Simulation summary

Q: What does r2SCAN ΔSCF on r2SCAN+rVV10 geometries give for an F atom (in F5Mo; bonded to Mo; one of 2 alike) of the adsorbed product of the step MoF6 → MoF5* + F* on pristine (0001) facet of α-phase Al₂O₃ (surface coverage 0.73 nm⁻²) (remark: not checked against measurements; the product may have lower forms; less sure, as electrons probably drifted into a level that the hole pulls down)?
A: The F 1s core-level shift with respect to Mo-bound F in gaseous MoF₆ is -3.50 eV and the final-state component ΔE_final of the F 1s shift from F bonded to Mo in MoF₆ gas is -1.73 eV.

Q: What does r2SCAN ΔSCF give for F in an interstitial position adjacent to As replacing Si in quartz (silicon(IV) oxide) (P3₂21, No. 154) (charge 0, atom: F with 1 As at 1.77 Å, part of the defect) (remark: such values missed their lab check, which had only other elements)?
A: The ΔEB(F 1s) relative to F_O (q = +1) is -5.36 eV, the F 1s initial-state CLS vs. F_O (q = +1) is -4.77 eV and the final-state component of the F 1s CLS (vs. F_O with q = +1) is -0.59 eV.

Task: estimate the r2SCAN ΔSCF on r2SCAN+rVV10 geometries result for an F atom (bonded to Si; one of 2 alike) of intact adsorbed SiF4 on monoclinic HfO₂(1̄11) hydroxylated to 2.3 bridged and 2.3 terminal OH groups/nm² (surface coverage 0.76 nm⁻²) (remark: not checked against measurements).
Answer: F 1s core-level shift with respect to Si-bound F in gaseous SiF₄ -4.04 eV, F 1s initial-state shift vs. Si-bound F in SiF₄(g) -2.64 eV and final-state component ΔE_final of the F 1s shift from F bonded to Si in SiF₄ gas -1.40 eV